Simulation summary

r2SCAN+rVV10 gives Y,Ga-codoped m-ZrO$_2$ (P21/c), 3.12% Y and 3.12% Ga per cation site, compensating V_O on 1.56% of O sites (fully relaxed, single Zr$_{30}$YGaO$_{63}$ SQS) an effective coordination of Y atoms of 6.8, a mean bond length of yttrium atoms of 2.256 Å, an effective coordination of Zr atoms of 6.6, a mean bond length of zirconium atoms of 2.138 Å, an effective coordination of Ga atoms of 4.5 and a mean bond length of gallium atoms of 1.954 Å.
HSE06-D3(BJ)//r2SCAN+rVV10 predicts that Mo(CO)6 adsorbed on wurtzite-structure (B4) CoO(0001) with 5.7 bridging OH per nm², standing in for the native oxide of cobalt (1.40 nm² supercell) (remark: not checked against measurements) has an energy change on adsorption of the intact molecule (negative if bound) of -0.67 eV.
r2SCAN+rVV10//rev-vdW-DF2 predicts that an adsorbed N(CH$_3$)$_2$ layer on Si-terminated h-MoSi$_2$(10-11) (surface cell area 1.07 nm²) (remark: not checked against measurements) has an integral formation energy per adsorbate at 0.9 nm⁻² coverage, vs. CH$_4$(g), NH$_3$(g) and H$_2$(g) of 0.92 eV, an integral formation energy per adsorbate at 1.9 nm⁻² coverage, vs. CH$_4$(g), NH$_3$(g) and H$_2$(g) of 1.02 eV and an integral formation energy per adsorbate at 2.8 nm⁻² coverage, vs. CH$_4$(g), NH$_3$(g) and H$_2$(g) of 1.15 eV.
r2SCAN+rVV10 predicts that polar orthorhombic (Pca21) Hf0.25Zr0.75O2 with Sc on 6.25% of the cation sites and compensating vacancies on 1.56% of the O sites (stress-free, one quasi-random Zr23Hf7Sc2O63 cell, single domain, axis 1 the long one and 3 along the polarization as counted from fluorite) has a clamped-ion piezoelectric constant e33 of 0.61 C/m2, an e33 (internal-strain contribution) of -1.99 C/m2 and a frozen-ion elastic constant C33 of 427 GPa.
HSE06 on r2SCAN geometries predicts that an O atom (bonded to 1 In, 1 Ga and 2 Zn; 3.64 Å from the defect) at interstitial H (charge +1; as a hydroxyl; nearest metals Ga at 2.2 Å, Ga at 2.5 Å, Ga at 2.7 Å, In at 2.8 Å and Ga at 3.3 Å) in a-In–Ga–Zn–O with cation ratio In:Ga:Zn = 2:2:1 (remark: such values missed their lab check; a learned potential made the glass; the sign means little, as η is near 1) has a ¹⁷O quadrupolar coupling constant C_Q of -3.87 MHz.
RPBE//rev-vdW-DF2 gives the reaction Ir(acac)* + H* → Ir* + Hacac* on Ir(111) (Hacac: acetylacetone (enol), acac: acetylacetonate) (remark: only an estimate, as no saddle converged) a ΔE‡ from the separately adsorbed reactants of 1.54 eV.
ωB97M-V/SMD//B3LYP-D4 gives the third intermediate in the aqueous oxidation of the Ge-Ge bond of GeF3-GeH3 (a cluster model of germanium) by H2O2 (3 further explicit waters, etchant at 1 mol/L, multistep oxidation; at this point: with the bond broken and nothing in its place) a q$_{IAO}$(central Ge) of 1.01 e and an IAO charge on the leaving Ge of 0.83 e.
r2SCAN-D4//ωB97X-D3(BJ) gives the reactant complex for gas-phase oxidative addition of N$_2$H$_4$ to RhCl(CO) to give Rh(NH$_2$)$_2$Cl(CO) (triplet state) (remark: not checked against measurements) a H$_{rel}$ (298 K, separated reactants as zero) of -110.9 kJ/mol.
PW6B95-D3(BJ)//ωB97X-D3(BJ) predicts that an intermediate of the gas-phase ligand exchange Ti(N(CH3)2)4 + BH3 → TiH(N(CH3)2)3 + BH2N(CH3)2 (singlet, both breaking and forming bonds present) (remark: not checked against measurements) has a H$_{rel}$ (298 K, separated reactants as zero) of -192.1 kJ/mol.
ωB97M-V//ωB97X-D3(BJ) gives gaseous SiFCl (name: chlorofluorosilylene) an ionization energy without geometry relaxation of 10.53 eV, a first adiabatic ionization energy of 10.12 eV and an electron affinity E(optimized neutral) − E(optimized anion) of 0.66 eV.
HSE06-D3(BJ)//r2SCAN+rVV10 predicts that the reaction Sn(OCH3)2* + CH3OH(g) → Sn(OCH3)3* + H* (on O) at a top Sn atom (originally bonded to 5 O) on bare r-SnO$_2$(110) (r = rutile) (1.29 nm² surface cell) (remark: not checked against measurements; a state may be metastable; sensitive to the slab's thickness) has a ΔE of ligand uptake of -0.77 eV.
ωB97X-D3(BJ) gives the gas-phase reaction Hf(N(CH3)2)4 + SiH(NH2)3 → HfH(N(CH3)2)3 + Si(NH2)3(N(CH3)2) (second reactant: a molecular model of a hydride on nitride; surface modeled: silicon nitride) a r(Hf–N) of the reacting bond in the first reactant of 2.05 Å, a MBO of the reacting Hf–N bond in reactant 1 of 1.04, a q(Hf) (Hirshfeld, reactant 1) of 0.70 e, a Si–H bond length (reacting bond, second reactant) of 1.49 Å, a Mayer's bond order for the reacting silicon-hydrogen bond in the second-listed reactant of 0.95 and a Si Hirshfeld charge (reactant 2) of 0.42 e.
scalar-relativistic r2SCAN gives the isolated neutral Co–Re diatomic system (spin treatment: unrestricted, state: lowest found) a net number of unpaired spins at a separation of 1.3 Å of 2, a net number of unpaired spins at a separation of 1.4 Å of 2, a net number of unpaired spins at a separation of 1.5 Å of 4, a net number of unpaired spins at a separation of 1.6 Å of 4, a net number of unpaired spins at a separation of 1.8 Å of 4 and a net number of unpaired spins at a separation of 2 Å of 6.
ωB97X-D3(BJ) predicts that gaseous TiHCl (name: chlorohydridotitanium) has a Hirshfeld charge q(Ti) of 0.47 e, a Hirshfeld charge q(H) of -0.21 e, a Hirshfeld charge q(Cl) of -0.27 e, a Hirshfeld ρ$_s$(Ti) of 1.98, a Hirshfeld ρ$_s$(H) of 0.00 and a Hirshfeld ρ$_s$(Cl) of 0.02.
r2SCAN with HSE06 band edges gives a Fe interstitial defect in O$_2$Zr (space group P4$_2$/nmc, No. 137) (remark: a lower state may be missing; a further charge may be stable) a highest thermodynamically stable charge state of 6 e and a minimum stable charge state of 0.00 e.
PBEsol on rescaled r2SCAN geometries gives a freestanding 1.17-nm-thick (10-10)-oriented thin film of Ru (space group P6$_3$/mmc, No. 194) (10 atomic layers thick, both surfaces Ru-terminated and cut 0.78 Å above the subsurface layer, ordered O overlayer of 8.7 atoms nm⁻² on top, T = 300 K, current in the [0001] direction) (remark: not checked against measurements; functionals differ widely on its moments) a Sharvin conductance per width G$_{Sh}$/W at a Fermi-level offset of -0.2 eV of 12.9 G₀/nm, a Sharvin conductance per width G$_{Sh}$/W at a Fermi-level offset of -0.1 eV of 13.7 G₀/nm, a Sharvin conductance per width G$_{Sh}$/W at a Fermi-level offset of +0.1 eV of 12.6 G₀/nm and a Sharvin conductance per width G$_{Sh}$/W at a Fermi-level offset of +0.2 eV of 13.0 G₀/nm.